Calculated properties

## polar orthorhombic (Pca21) HfO2 with Sr on 6.25% of the cation sites and compensating vacancies on 3.12% of the O sites, stress-free, one quasi-random Hf30Sr2O62 cell
r2SCAN meta-GGA results
remark: not checked against measurements
direction-averaged optical permittivity: 4.60

## polar Pca2₁ phase of Hf₀.₅Zr₀.₅O₂ with 3.12 cat.% Ga and 3.12 cat.% Ta, fully relaxed Hf₁₅Zr₁₅GaTaO₆₄ supercell, one special quasi-random structure
r2SCAN+rVV10 results
remark: not checked against measurements
direction-averaged optical permittivity: 4.91

## vacancy-compensated Nd-doped HfO₂ (monoclinic, P21/c) with 6.25% Nd on cation sites and 1.56% vacancies on O sites, fully relaxed Hf₃₀Nd₂O₆₃ supercell, one special quasi-random structure
DFT-LDA results
remark: not checked against measurements
direction-averaged optical permittivity: 4.96

## lutetium and tantalum co-doped HfO₂, monoclinic P21/c polymorph, 3.12% and 3.12% of cation sites respectively, fully relaxed Hf₃₀LuTaO₆₄ supercell, one special quasi-random structure
HSE06 hybrid DFT results
remark: not checked against measurements
direction-averaged optical permittivity: 4.28

## germanium-doped tetragonal ZrO₂ (P42/nmc) with 3.12% of cation sites taken by Ge and 1.56% of O sites empty without charge compensation, fully relaxed Zr₃₁GeO₆₃ supercell, one special quasi-random structure
r2SCAN meta-GGA results
remark: not checked against measurements
direction-averaged optical permittivity: 5.12

## ZrO₂ in the tetragonal P42/nmc structure with Ga replacing 12.5% of the cations, charge-balanced by vacancies on 3.12% of the O sites, in-plane lattice fixed to the polar phase's (001) plane at 0% biaxial strain, most stable orientation of this phase, one Zr₂₈Ga₄O₆₂ special quasirandom structure
r2SCAN+rVV10 results
remark: not checked against measurements; the tetragonal cell is distorted, and is tetragonal only on average
direction-averaged optical permittivity: 4.91

## Hf₀.₅Zr₀.₅O₂ in the tetragonal P42/nmc structure with Dy replacing 6.25% of the cations, charge-balanced by vacancies on 1.56% of the O sites, fully relaxed Hf₁₅Zr₁₅Dy₂O₆₃ supercell, one special quasi-random structure
DFT (PBEsol) results
remark: not checked against measurements
direction-averaged optical permittivity: 5.33

## scandium and niobium co-doped ZrO₂, monoclinic P21/c polymorph, 12.5% and 12.5% of cation sites respectively, fully relaxed Zr₂₄Sc₄Nb₄O₆₄ supercell, one special quasi-random structure
DFT (PBEsol) results
remark: not checked against measurements
direction-averaged optical permittivity: 5.49

## Cd-substituted polar orthorhombic HfO₂ with Cd on 6.25% of cation sites and 3.12% of the O sites vacant to compensate it, fully relaxed Hf₃₀Cd₂O₆₂ supercell, one special quasi-random structure
DFT-LDA results
remark: not checked against measurements
direction-averaged optical permittivity: 5.12

## 6.25% Ce-substituted monoclinic ZrO₂, P21/c, with dopant layers occupying successive neighbouring cation planes perpendicular to c of the polar phase, Zr₃₀Ce₂O₆₄ periodic cell, no epitaxial constraint, relaxed lattice
DFT-LDA results
remark: not checked against measurements
direction-averaged optical permittivity: 5.44

## Sc- and F-doped o-ZrO₂ (Pca2₁), Sc on 6.25% of cation sites and F on 3.12% of anion sites, fully relaxed Zr₃₀Sc₂O₆₂F₂ supercell, one special quasi-random structure
r2SCAN meta-GGA results
remark: not checked against measurements
direction-averaged optical permittivity: 4.94

## HfO₂:Sn (25 cat%) in the monoclinic P21/c phase, fully relaxed Hf₂₄Sn₈O₆₄ supercell, one special quasi-random structure
DFT (PBEsol) results
remark: not checked against measurements
direction-averaged optical permittivity: 4.94

## tetragonal (P42/nmc) Hf0.5Zr0.5O2 with Ce on 6.25% of the cation sites, clamped to the polar phase's (001) plane at 0% biaxial strain, in its own lowest orientation, one quasi-random Hf15Zr15Ce2O64 cell
DFT (PBEsol) results
remark: not checked against measurements
direction-averaged optical permittivity: 5.53

## (Al,Y):ZrO₂, tetragonal P42/nmc, 6.25% Al plus 6.25% Y cation-site substitution with compensating vacancies on 3.12% of O sites, fully relaxed Zr₂₈Al₂Y₂O₆₂ supercell, one special quasi-random structure
HSE06 hybrid DFT results
remark: not checked against measurements; the tetragonal cell is distorted, and is tetragonal only on average
direction-averaged optical permittivity: 4.56

## Hf₀.₅Zr₀.₅O₂ in the tetragonal P42/nmc structure with Ga replacing 6.25% of the cations, charge-balanced by vacancies on 1.56% of the O sites, in-plane lattice fixed to the polar phase's (111) plane at -3% biaxial strain, most stable orientation of this phase, one Hf₁₅Zr₁₅Ga₂O₆₃ special quasirandom structure
r2SCAN meta-GGA results
remark: not checked against measurements; the tetragonal cell is distorted, and is tetragonal only on average
direction-averaged optical permittivity: 4.71

## Gd+Nb co-substituted HfO₂ with the tetragonal P42/nmc structure (cation-site fractions: 12.5% Gd, 12.5% Nb), fully relaxed Hf₂₄Gd₄Nb₄O₆₄ supercell, one special quasi-random structure
DFT-LDA results
remark: not checked against measurements; the tetragonal cell is distorted, and is tetragonal only on average
direction-averaged optical permittivity: 5.33

## polar orthorhombic (Pca21) ZrO2 with Al on 12.5% of the cation sites, Ge on 6.25% of the cation sites and compensating vacancies on 3.12% of the O sites, stress-free, one quasi-random Zr26Al4Ge2O62 cell
DFT (PBEsol) results
remark: not checked against measurements; the cell is held, and may deform if free
direction-averaged optical permittivity: 5.14

## Ti-doped tetragonal HfO₂ (P42/nmc) with 6.25% of the cation sites substituted, in-plane lattice fixed to the polar phase's (111) plane at +2% biaxial strain, most stable orientation of this phase, one Hf₃₀Ti₂O₆₄ special quasirandom structure
r2SCAN+rVV10 results
remark: not checked against measurements; the tetragonal cell is distorted, and is tetragonal only on average
direction-averaged optical permittivity: 4.81

## polar orthorhombic (Pca21) HfO2 with Y on 12.5% of the cation sites, Ce on 6.25% of the cation sites and compensating vacancies on 3.12% of the O sites, stress-free, one quasi-random Hf26Y4Ce2O62 cell
r2SCAN+rVV10 results
remark: not checked against measurements; the polar phase is strongly distorted
direction-averaged optical permittivity: 4.76

## monoclinic (P21/c) HfO2 with Sc on 6.25% of the cation sites and F on 3.12% of the anion sites, stress-free, one quasi-random Hf30Sc2O62F2 cell
r2SCAN meta-GGA results
remark: not checked against measurements
direction-averaged optical permittivity: 4.48

## HfO₂ in the tetragonal P42/nmc structure with Al replacing 6.25% of the cations, charge-balanced by vacancies on 1.56% of the O sites, fully relaxed Hf₃₀Al₂O₆₃ supercell, one special quasi-random structure
DFT (PBEsol) results
remark: not checked against measurements; the tetragonal cell is distorted, and is tetragonal only on average
direction-averaged optical permittivity: 5.02

## polar o-HfO₂ with 3.12% of the cations replaced by Si, fully relaxed Hf₃₁SiO₆₄ supercell, one special quasi-random structure
r2SCAN meta-GGA results
remark: not checked against measurements
direction-averaged optical permittivity: 4.66

## monoclinic (P21/c) Hf0.5Zr0.5O2 with Al on 6.25% of the cation sites and compensating vacancies on 1.56% of the O sites, stress-free, one quasi-random Hf15Zr15Al2O63 cell
DFT (PBEsol) results
remark: not checked against measurements
direction-averaged optical permittivity: 5.00

## polar orthorhombic (Pca21) Hf0.5Zr0.5O2 with Ge on 3.12% of the cation sites, stress-free, one quasi-random Zr16Hf15GeO64 cell
DFT (PBEsol) results
remark: not checked against measurements
direction-averaged optical permittivity: 5.32

## vacancy-compensated Gd-doped Hf₀.₂₅Zr₀.₇₅O₂ (monoclinic, P21/c) with 12.5% Gd on cation sites and 3.12% vacancies on O sites, fully relaxed Zr₂₁Hf₇Gd₄O₆₂ supercell, one special quasi-random structure
DFT (PBEsol) results
remark: not checked against measurements
direction-averaged optical permittivity: 5.07

## ZrO₂ in the tetragonal P42/nmc structure with Zn replacing 3.12% of the cations, charge-balanced by vacancies on 1.56% of the O sites, in-plane lattice fixed to the polar phase's (001) plane at 0% biaxial strain, most stable orientation of this phase, one Zr₃₁ZnO₆₃ special quasirandom structure
r2SCAN+rVV10 results
remark: not checked against measurements
direction-averaged optical permittivity: 5.03

## Ga+Ta co-substituted Hf₀.₅Zr₀.₅O₂ with the tetragonal P42/nmc structure (cation-site fractions: 6.25% Ga, 6.25% Ta), fully relaxed Hf₁₄Zr₁₄Ga₂Ta₂O₆₄ supercell, one special quasi-random structure
r2SCAN+rVV10 results
remark: not checked against measurements; the tetragonal cell is distorted, and is tetragonal only on average; the cell is held, and may deform if free
direction-averaged optical permittivity: 4.89

## Ti-doped tetragonal ZrO₂ (P42/nmc) with 6.25% of the cation sites substituted, in-plane lattice fixed to the polar phase's (001) plane at -1% biaxial strain, most stable orientation of this phase, one Zr₃₀Ti₂O₆₄ special quasirandom structure
r2SCAN+rVV10 results
remark: not checked against measurements
direction-averaged optical permittivity: 5.16

## vacancy-compensated Co-doped HfO₂ (monoclinic, P21/c) with 6.25% Co on cation sites and 3.12% vacancies on O sites, fully relaxed Hf₃₀Co₂O₆₂ supercell, one special quasi-random structure
DFT-LDA results
remark: not checked against measurements; the gap is narrow, which makes responses unsure
direction-averaged optical permittivity: 5.09

## tetragonal (P42/nmc) HfO2 with La on 6.25% of the cation sites and Ta on 6.25% of the cation sites, stress-free, one quasi-random Hf28La2Ta2O64 cell
r2SCAN meta-GGA results
remark: not checked against measurements; the tetragonal cell is distorted, and is tetragonal only on average
direction-averaged optical permittivity: 4.74

## HfO₂ in the tetragonal P42/nmc structure with Ba replacing 3.12% of the cations, charge-balanced by vacancies on 1.56% of the O sites, in-plane lattice fixed to the polar phase's (111) plane at -2% biaxial strain, most stable orientation of this phase, one Hf₃₁BaO₆₃ special quasirandom structure
r2SCAN+rVV10 results
remark: not checked against measurements; the tetragonal cell is distorted, and is tetragonal only on average
direction-averaged optical permittivity: 4.72

## polar orthorhombic (Pca21) HfO2 with Zr on 50% of the cation sites, with the dopants filling adjacent cation planes in turn, normal to the polar phase's c axis, stress-free, Hf16Zr16O64 cell
r2SCAN meta-GGA results
remark: not checked against measurements
direction-averaged optical permittivity: 4.88